At the RPBE level, diffusion of the pair of substitutional Ag and a vacancy on Si sites along the (112)[1-10] symmetric tilt grain boundary in C11b WSi2 (remark: not checked against measurements) shows an E_m along [11-1] of 3.04 eV.